Compound, Space group, System, Method, Result
Ba2CaUO6, P21/c, "(010) surface, 9.1 Å film", LDA, EA 3.6 eV
Ca4Sn3GeN8, R-3m, "neutral calcium vacancy (V_Ca) (site 1 of 2), 32-atom supercell, referenced to the pure elements", r2SCAN, formation energy 5.6 eV
Fe4Pt2Pd3, C2/m, "(001) facet, film thickness 15.3 Å", r2SCAN, E_surf 1.9 J/m2
TaSi2C3, Cmc2_1, -, r²SCAN+SOC, V/N 11 Å³ per atom
VHfNbC3, P3m1, "(11-20) facet, film thickness 6.2 Å", HSE12s, calculated band gap 0.0 eV
Na2LiRhH6, P-3m1, "neutral lithium vacancy (V_Li), 60-atom supercell, referenced to the pure elements", PBEsol, formation energy 3.9 eV
Ru3PtNi2, Pmma, -, PET-OMat-S (machine-learned potential), V/N 13 Å³ per atom
Ru2PtCuAl2, P4/mmm, "(110) surface, 6.4 Å film", r2SCAN, vacuum work function 4.9 eV